Computed values

transition-state theory on PBE0-D3(BJ) predicts that the gas-phase reaction TiHCl3 → TiCl2 + HCl (remark: not checked against measurements; the saddle lies below the separated products; the products need a change of spin) has a log10 of the high-pressure rate constant in s⁻¹ (200 °C) of -8.4, a log10 of the high-pressure rate constant in s⁻¹ (300 °C) of -4.4 and a log10 of the high-pressure rate constant in s⁻¹ (400 °C) of -1.7.
optB88-vdW//r²SCAN+rVV10 gives the reaction O-[C6H11]* + Ru(EtCp)2 → O-Ru(EtCp)* + [C6H11]EtCp (Ru(EtCp)2 = bis(ethylcyclopentadienyl)ruthenium) at a full inhibitor layer of 3-hexyne (bound by hexyne + H* → C6H11*; 2.5 per nm²), less one molecule per cell, on a-HfO2 (6.7 OH/nm²) (1.19 nm² of surface per supercell) (remark: not checked against measurements; one patch of a glass that a learned potential made) a transition-state energy (relative to the separated reactants) of 2.03 eV, a reaction energy (from the separated reactants to the adsorbed products) of 1.10 eV and a reaction energy (from the separated reactants to the separated products) of 2.40 eV.
ωB97M-V/SMD//B3LYP-D4 predicts that Si–O bond cleavage in Si(OSiH3)2(OH)-OSiH3 (SiO2 cluster model) by HF with acetic acid in aqueous solution (3 more waters included explicitly, 1 mol dm⁻³ etchant with its components already associated, proceeds associatively) (remark: this method missed its lab check) has an electronic energy of the reactant complex relative to the separated reactants of -49.7 kJ/mol, an electronic energy of the first transition state relative to the separated reactants (Si-F forms and H transfer) of -28.0 kJ/mol, an electronic energy of the first intermediate relative to the separated reactants (adduct) of -40.7 kJ/mol, an electronic energy of the second transition state relative to the separated reactants (H transfer) of -30.5 kJ/mol, an electronic energy of the second intermediate relative to the separated reactants (adduct) of -34.3 kJ/mol and an electronic energy of the third transition state relative to the separated reactants (Si-O breaks) of -37.1 kJ/mol.
DFT-PBEsol gives scandium-doped Hf0.75Zr0.25O2 in the polar Pca2_1 phase, Sc on 6.25% of cation sites with compensating V_O on 1.56% of O sites (zero external stress, random alloy modelled by one Hf23Zr7Sc2O63 SQS) (remark: not checked against measurements) a mean optical permittivity of 5.18.
PBEsol ΔSCF on r²SCAN+rVV10 geometries gives a Br atom (bonded to Al, and to 3 Cu of the surface) of intact adsorbed AlBr3 on bare (111)-oriented copper surface (coverage 1.14 × 10¹⁴ cm⁻²) (remark: its lab check passed, but had no case like this) a core-level Br 3d5/2 binding energy (from the Fermi level, calibrated to one measured line) of 69.04 eV.
r²SCAN + a Boltzmann size-effect model gives C54 titanium digermanide (Fddd) (top surface (110), transport within that plane at right angles to [1-10], monocrystalline, completely diffuse boundary scattering, a shortest and c longest lattice parameter) (remark: not checked against measurements; its bulk resistivity comes from a calculation that missed its lab check) a thin-film resistivity at 295 K (5 nm thick) of 30.3 μΩ cm, a thin-film resistivity at 295 K (10 nm thick) of 21.9 μΩ cm and a thin-film resistivity at 295 K (20 nm thick) of 17.6 μΩ cm.
r²SCAN+rVV10 on rev-vdW-DF2 geometries gives an ordered monolayer of the silanetriol C10H7F17O3Si (O-H* + R-Si(OH)3 → O-Si(OH)2R* + H2O, R = 1H,1H,2H,2H-perfluorodecyl) on hydroxylated (0001) surface of α-quartz SiO2 (geminal silanols, 9.7 OH/nm²) (2.44 molecules/nm², 1 per cell) (remark: this kind of calculation missed its lab check; such changes were mostly too negative; the silanes aren't cross-linked) a change in work function on coating (the step in the vacuum level, with no band bending) of 0.90 eV.
rev-vdW-DF2 predicts that one P atom filling a single Mo vacancy 3.1 Å beneath the Si-terminated (112) facet of tetragonal-phase MoSi2 (remark: this method missed its lab check on pure metals; metastable, as a structure with a displaced host atom lies lower) has a substitution energy (P taken from gaseous PH3 minus 3/2 H2, Mo returned to solid Mo) of 3.39 eV and a segregation energy (from the like site 5.0 Å deep, negative if this site is favored) of -0.71 eV.